{"formula": "Cs2S2O6 (cesium dithionate)", "sg": "P63mc, No. 186", "xc": "r²SCAN", "Cs-projected ⟨ωph⟩ [1/cm]": 56, "S-projected ⟨ωph⟩ [1/cm]": 633, "O-projected ⟨ωph⟩ [1/cm]": 466}
{"formula": "Sc2GeSe", "sg": "R-3m, No. 166", "xc": "r²SCAN", "Sc-projected ⟨ωph⟩ [1/cm]": 196, "Ge-projected ⟨ωph⟩ [1/cm]": 173, "Se-projected ⟨ωph⟩ [1/cm]": 143}
{"formula": "Sc2SeS2", "sg": "Immm, No. 71", "xc": "r²SCAN", "Sc-projected ⟨ωph⟩ [1/cm]": 205, "Se-projected ⟨ωph⟩ [1/cm]": 128, "S-projected ⟨ωph⟩ [1/cm]": 245}
{"formula": "Au2PtF8", "sg": "P-1, No. 2", "xc": "r2SCAN+rVV10", "average phonon frequency [1/cm]": 277, "Debye temp. (from avg. phonon frequency) [K]": 532, "max. phononic bandgap width [1/cm]": 69, "energy of zero-point lattice vibrations [meV/atom]": 51.6, "constant-volume specific heat capacity at 298 K [J/(g K)]": 0.308}
{"formula": "orthorhombic holmium chromite", "xc": "r2SCAN+U", "Ho-projected ⟨ωph⟩ [1/cm]": 136, "Cr-projected ⟨ωph⟩ [1/cm]": 332, "O-projected ⟨ωph⟩ [1/cm]": 455}
{"formula": "Mn3B4", "sg": "Immm, No. 71", "xc": "r²SCAN", "Mn-projected ⟨ωph⟩ [1/cm]": 259, "B-projected ⟨ωph⟩ [1/cm]": 606}
{"formula": "BaSc2F8", "sg": "C2/m", "xc": "r²SCAN", "Ba-projected ⟨ωph⟩ [1/cm]": 110, "Sc-projected ⟨ωph⟩ [1/cm]": 281, "F-projected ⟨ωph⟩ [1/cm]": 296}
{"formula": "K2Mg(H2P2O7)2·2H2O", "sg": "P-1, No. 2", "xc": "r²SCAN", "K-projected ⟨ωph⟩ [1/cm]": 102, "Mg-projected ⟨ωph⟩ [1/cm]": 324, "H-projected ⟨ωph⟩ [1/cm]": 1631, "P-projected ⟨ωph⟩ [1/cm]": 635, "O-projected ⟨ωph⟩ [1/cm]": 499}
{"formula": "PbTlCs", "sg": "Cm, No. 8", "xc": "r²SCAN", "Cs-projected ⟨ωph⟩ [1/cm]": 44, "Tl-projected ⟨ωph⟩ [1/cm]": 51, "Pb-projected ⟨ωph⟩ [1/cm]": 60}
{"formula": "Sr3NaSbO6", "sg": "R-3c, No. 167", "xc": "r²SCAN", "Na-projected ⟨ωph⟩ [1/cm]": 229, "Sr-projected ⟨ωph⟩ [1/cm]": 144, "Sb-projected ⟨ωph⟩ [1/cm]": 244, "O-projected ⟨ωph⟩ [1/cm]": 388}
{"formula": "SnZrS3", "sg": "Pnma, No. 62", "xc": "r2SCAN+rVV10", "Zr-projected ⟨ωph⟩ [1/cm]": 153, "Sn-projected ⟨ωph⟩ [1/cm]": 89, "S-projected ⟨ωph⟩ [1/cm]": 239}
{"formula": "YZnF5", "sg": "C2/c", "xc": "r²SCAN", "Y-projected ⟨ωph⟩ [1/cm]": 199, "Zn-projected ⟨ωph⟩ [1/cm]": 199, "F-projected ⟨ωph⟩ [1/cm]": 269}
{"formula": "InSbSe2", "sg": "R-3m", "xc": "r2SCAN+rVV10", "In-projected ⟨ωph⟩ [1/cm]": 68, "Sb-projected ⟨ωph⟩ [1/cm]": 78, "Se-projected ⟨ωph⟩ [1/cm]": 101}
{"formula": "SnNa3Si3O9F", "sg": "C2/m, No. 12", "xc": "r²SCAN", "Na-projected ⟨ωph⟩ [1/cm]": 195, "Sn-projected ⟨ωph⟩ [1/cm]": 215, "Si-projected ⟨ωph⟩ [1/cm]": 601, "O-projected ⟨ωph⟩ [1/cm]": 509, "F-projected ⟨ωph⟩ [1/cm]": 245}
{"formula": "NASICON-type MnTi4P6O24", "xc": "r2SCAN+U", "Mn-projected ⟨ωph⟩ [1/cm]": 150, "Ti-projected ⟨ωph⟩ [1/cm]": 334, "P-projected ⟨ωph⟩ [1/cm]": 645, "O-projected ⟨ωph⟩ [1/cm]": 507}
{"formula": "CrTiWO6", "sg": "P42nm", "xc": "r2SCAN+U", "Cr-projected ⟨ωph⟩ [1/cm]": 317, "Ti-projected ⟨ωph⟩ [1/cm]": 284, "W-projected ⟨ωph⟩ [1/cm]": 175, "O-projected ⟨ωph⟩ [1/cm]": 466}